ZnPb2SeTe2 (space group I-4m2) by PBEsol → harmonic mean of the directional hole effective masses 0.495 m_e
PbHfSi2O8 (space group I-4m2) by r2SCAN → harmonic mean of the directional hole effective masses 2.393 m_e